First-principles data

reaction Ru(dmbd)(CO)3* → Ru(dmbd)(CO)2* + CO* on Al-terminated RuAl(100) precovered with 6.2 CH3 per nm², 1.61 nm² cell, dmbd: 2,3-dimethylbutadiene
functional: RPBE//rev-vdW-DF2
remark: the barrier may be too high, as the path starts above the reactants' lowest state; a lower path may have been missed; DFT didn't follow the whole path; the reactant is unbound in this method, so this means little
Ea from the adsorbed reactant: 2.87 eV

amorphous oxide of In and Ga in the atomic ratio 1:1, O atom (bonded to 1 In and 2 Ga; to 2 In and 2 Ga without the defect; 3.32 Å from the defect) at interstitial H (charge -1; as a hydroxyl; nearest metals In at 2.4 Å, Ga at 2.4 Å, Ga at 2.5 Å, Ga at 2.8 Å and Ga at 3.1 Å)
functional: DFT-r2SCAN
remark: not checked against measurements; a learned potential made the glass; it may ionize in a larger cell; metals trap two of the electrons, and in HSE06 such forms are almost never as stable as charge +1; without the cell's charged background, about 0.2 eV higher per unit of positive charge; with the core hole its sign may differ
initial-state ΔBE(O 1s) vs. the O mean in the defect-free film: 0.12 eV
initial-state O 1s core-level binding energy shift relative to the same atom in the defect-free structure: -0.54 eV